DFT results

[NiI2(H2O)4](aq), octahedral triplet, two unpaired electrons
functional: B3LYP-D4/C-PCM with no outer waters
O-H bond length of the most positive H: 0.972 Å
zero-point energy: 261.1 kJ/mol
coordination number of Ni: 6

aqueous [As(C2H4NO2)2(OH)], seesaw, singlet, ligand bound by 2 amine N and 1 carboxyl O; ligand, in any protonation state: glycinate
functional: B3LYP-D4/C-PCM with no outer waters
O-H bond length of the most positive H: 1.015 Å
zero-point energy: 405.9 kJ/mol
coordination number of As: 4

aqueous species Co(C3H4N2)3(H2O)3²⁺, octahedral, quartet, ligand bound by 3 ring N, protonated at ring N ×3; ligand, in any protonation state: imidazole
functional: B3LYP-D4/C-PCM with no outer waters
O-H bond length of the most positive H: 0.970 Å
zero-point energy: 768.9 kJ/mol
coordination number of Co: 6

[Ag(C10H12N2O8)(H2O)]³⁻ dissolved in water, roughly trigonal bipyramidal, singlet, ligand bound by 2 amine N and 2 carboxyl O; ligand, in any protonation state: ethylenediaminetetraacetate
functional: B3LYP-D4/C-PCM with no outer waters
O-H bond length of the most positive H: 0.992 Å
zero-point energy: 680.7 kJ/mol
coordination number of Ag: 5

aqueous [Hf(C9H6NO)(OH)(H2O)5]²⁺, dodecahedral, singlet, ligand bound by 1 phenolic O and 1 ring N; ligand, in any protonation state: 8-hydroxyquinolinate
functional: B3LYP-D4/C-PCM with no outer waters
O-H bond length of the most positive H: 0.972 Å
zero-point energy: 701.8 kJ/mol
coordination number of Hf: 8